Calculated properties

With DFT (LDA), we obtain for Sn substituting for Ge in GeSiO4 [I41md] (1 in 6) (remark: doubtful) a substitution energy E_sub of 1.21 eV.

With DFT (PBE), we obtain for Al substituting for Cd in CdSnAs2 [R-3m] (1 in 7) (remark: doubtful: it includes the strain energy of another functional's geometry) a substitution energy E_sub of -0.55 eV.

Calculations on a substitutional vanadium impurity at the Mo site in K3Mo2O7I [P63/mmc] (sublattice concentration 1/4) with DFT (PBEsol) yield a substitution energy E_sub of 0.68 eV.

Calculations on a substitutional Ta impurity at the Hf site (site 1 of 2) in Hf2GeSiO8 [I-4] (sublattice concentration 1/4) with AM05 (remark: doubtful: it includes the strain energy of another functional's geometry) yield a substitution energy E_sub of 3.89 eV.

With BLYP, we obtain for a substitutional Ga impurity at the Si site (site 1 of 2) in ordered Sn0.1Si0.4Ge0.5 [I-4m2] (sublattice concentration 1/12) (remark: doubtful: it includes the strain energy of another functional's geometry) a substitution energy E_sub of -0.15 eV.

Calculations on a substitutional As impurity at the Sb site in Sb2O5 [C2/c] (sublattice concentration 1/8) with DFT (r2SCAN) (remark: doubtful) yield a substitution energy E_sub of 1.50 eV.

With PET-OMAD-S (machine-learned potential), we obtain for a substitutional As impurity at the Si site in VCoSi [F-43m] (sublattice concentration 1/8) a substitution energy E_sub of 0.10 eV.

With rev-vdW-DF2, we obtain for a substitutional Sb impurity at the Se site (next to 3 Mo) in TaMoS2Se2 [R3m] (sublattice concentration 1/8) a substitution energy E_sub of 1.78 eV.

Calculations on a substitutional Nb impurity at the Ta site in ferroelectric LiTaO3 [R3c] (sublattice concentration 1/8) with DFT (LDA) (remark: doubtful: it includes the strain energy of another functional's geometry) yield a substitution energy E_sub of 0.85 eV.

With PET-MAD-S 1.6 (machine-learned potential), we obtain for a substitutional Bi impurity at the Te site (site 5 of 7) in W2Mo2SeTe7 [Pm] (sublattice concentration 1/14) (remark: doubtful: it includes the strain energy of another functional's geometry) a substitution energy E_sub of 1.18 eV.

Calculations on a substitutional Bi impurity at the Sn site in MgAgAs-type ScAuSn (sublattice concentration 1/8) with SevenNet-l3i5 (machine-learned potential) yield a substitution energy E_sub of 0.34 eV.

Calculations on a substitutional Si impurity at the Al site in YInScAlO6 [R3] (sublattice concentration 1/4) with r2SCAN+D3(BJ) (remark: doubtful: it includes the strain energy of another functional's geometry) yield a substitution energy E_sub of 2.90 eV.

With MACE-MPA-0 (machine-learned potential), we obtain for a substitutional Bi impurity at the Sn site in GeSi2C2Sn [I-4m2] (sublattice concentration 1/5) (remark: doubtful: it relaxed to a cell whose proportions differ from the given one's by over 8%) a substitution energy E_sub of 1.61 eV.

With DFT (PBE), we obtain for a substitutional P impurity at the N site (site 6 of 6) in ordered In0.5Ga0.5N [Cm] (sublattice concentration 1/18) a substitution energy E_sub of 1.10 eV.

With DFT (PBE), we obtain for Lu substituting for Ba in BaPbZr2O6 [Pmm2] (1 in 4) a substitution energy E_sub of 1.36 eV.

With DFT (LDA), we obtain for a substitutional Ga impurity at the Zn site in Cd2ZnS3 [P3m1] (sublattice concentration 1/4) a substitution energy E_sub of 1.04 eV.

Calculations on a substitutional Cd impurity at the Ga site in GaIn2P2As [P3m1] (sublattice concentration 1/4) with PET-OMAD-S+D3(BJ) (machine-learned potential) yield a substitution energy E_sub of 1.09 eV.

With DFT (PBEsol), we obtain for Ti substituting for Ca in CaPd5 [P6/mmm] (under +1.6% of biaxial strain in the (0001) plane, 1 in 6) (remark: doubtful) a substitution energy E_sub of 1.70 eV.

Calculations on In substituting for Mg (16-fold site) in Mg16ScAl12 [I-43m] (1 in 16) with SCAN (remark: doubtful: it includes the strain energy of another functional's geometry) yield a substitution energy E_sub of 0.02 eV.

With r2SCAN+rVV10+SOC, we obtain for a substitutional P impurity at the Se site (site 1 of 4) in WSSe [P3m1] (sublattice concentration 1/12) (remark: doubtful: it includes the strain energy of another functional's geometry) a substitution energy E_sub of 1.22 eV.

With BLYP, we obtain for a substitutional Sb impurity at the Si site (next to 4 Al, 2 In and 3 Mg) in MgInAl2Si2 [Pmn21] (sublattice concentration 1/8) (remark: doubtful: it includes the strain energy of another functional's geometry) a substitution energy E_sub of -0.18 eV.

With PET-MAD-S 1.6 (machine-learned potential), we obtain for a substitutional As impurity at the Si site (3-fold site) in ordered Si0.5Sn0.5 [Ama2] (sublattice concentration 1/16) a substitution energy E_sub of -0.59 eV.

With PET-MAD-S 1.6 (machine-learned potential), we obtain for a substitutional Cl impurity at the S site (3-fold site) in Sb2S3 [R-3m] (sublattice concentration 1/21) (remark: doubtful: it includes the strain energy of another functional's geometry) a substitution energy E_sub of -0.66 eV.

With DFT (PBEsol), we obtain for a substitutional Se impurity at the B site in hexagonal ReB2 (sublattice concentration 1/16) (remark: doubtful: it includes the strain energy of another functional's geometry) a substitution energy E_sub of 4.93 eV.

With DFT (PBEsol), we obtain for a substitutional N impurity at the O site (site 4 of 4) in ordered Hf0.5Zr0.5O2 [Pc] (sublattice concentration 1/16) a substitution energy E_sub of 5.50 eV.

With DFT (r2SCAN), we obtain for a substitutional Li impurity at the Zn site in Cu2ZnGeTe4 [I-4] (sublattice concentration 1/5) (remark: doubtful) a substitution energy E_sub of -0.67 eV.

With DFT (PBEsol), we obtain for a substitutional I impurity at the Br site in Na6O2BrCl [Fm-3m] (sublattice concentration 1/4) a substitution energy E_sub of 0.58 eV.

Calculations on Cr substituting for Mo in WMoTe4 [P-6m2] (1 in 4) with SevenNet-l3i5 (machine-learned potential) (remark: doubtful: it includes the strain energy of another functional's geometry) yield a substitution energy E_sub of 0.82 eV.

Calculations on a substitutional vanadium impurity at the Ta site in Ta2NbN3 [R32] (sublattice concentration 1/8) with r2SCAN+SOC (remark: doubtful: it includes the strain energy of another functional's geometry) yield a substitution energy E_sub of 0.27 eV.

Calculations on Au substituting for Hg in MgHgIn4S8 [F-43m] (1 in 4) with DFT (PBEsol) yield a substitution energy E_sub of 1.28 eV.

With PET-OMAD-S (machine-learned potential), we obtain for a substitutional Ti impurity at the Ta site in TaW2N3 [R32] (+2% (0001) epitaxial strain, dopant fraction 1/4) a substitution energy E_sub of -1.77 eV.

Calculations on a substitutional Ga impurity at the Si site (site 6 of 9) in ordered Ge0.25Si0.75 [Cm] (sublattice concentration 1/18) with DFT (PBE) (remark: doubtful: it includes the strain energy of another functional's geometry) yield a substitution energy E_sub of 0.43 eV.